Within HSE06+D3, NaCuTe (space group P4/nmm) is found to have a net magnetic moment of 0.00 μB per atom.

Sc$_6$TeSe$_2$ (10$\bar{3}$) (space group P2$_1$/c) was studied in r²SCAN, where its surface energy equals 0.83 J/m².

Within r2SCAN+rVV10, In$_2$BiTe (space group R$\bar{3}$m) is found to have a net magnetic moment of 0.00 μB per atom.

Within r2SCAN+rVV10, luzonite-type In$_{0.75}$Ga$_{0.25}$As (space group P$\bar{4}$3m) is found to have a hole mass in the heaviest direction of 0.45 mₑ, a holes' distance to the next band at their edge of 0.00 eV, a holes' least distance to the next band, among the states near their edge of 0.00 eV and a distance from the holes' edge to the other spin's of 0.00 eV.

Sc$_6$CP$_2$ (space group P2$_1$/c) was studied in r²SCAN, where its shear modulus equals 56 GPa and its Young's modulus equals 139 GPa.

BaSr$_8$Ca$_4$ (space group I4/m) was studied in r2SCAN, for the best-conducting or the mean polarisation, where its energy of the lowest plasmon for the best-conducting or the mean polarisation equals 7.78 eV.

Within r2SCAN+U, Zn3Cr3O8 (space group R-3m) is found to have a shear modulus of 72 GPa and a Young's modulus of 191 GPa.

Within r²SCAN, Zr$_4$ON (space group I4$_1$md) is found to have a volume of 16.1 Å³ per atom.